* bare monoclinic ZrO2(-111), surface Zr atom (bonded to 6 O and H; 0.9 Å below the adsorbate-free surface's top heavy atom) beside intact adsorbed SiHCl3, coverage 0.75 per nm²: r²SCAN ΔSCF on r²SCAN+rVV10 geometries (remark: its lab check passed, but had no case like this; at best metastable, as a reacted form is lower; less sure for a transition metal in a compound) zirconium 3d5/2 core-electron binding energy shift (ΔCEBE) from the same level in the substrate -0.29 eV, initial-state contribution to the substrate-referenced zirconium 3d5/2 binding-energy shift -0.37 eV, relaxation contribution to the Zr 3d5/2 chemical shift with respect to the substrate peak 0.08 eV
* Ge(100)-2×1 surface saturated with H–Ge–Ge–OH dimers, all oriented the same way within a row, Zr atom (in Cl3Zr; bonded to 3 Cl, and to 2 O of the surface) of the adsorbed product of the step O-H* + ZrCl4 → O-ZrCl3* + HCl, surface concentration Γ = 0.78 nm⁻²: HSE06 ΔSCF on r²SCAN+rVV10 geometries (remark: not checked against measurements; the product may have lower forms; less sure, as electrons probably drifted into a level that the hole pulls down; less sure for a transition metal in a compound) Zr 3d5/2 BE shift from Zr with 4 bonded Cl neighbors in ZrCl4 vapor -2.83 eV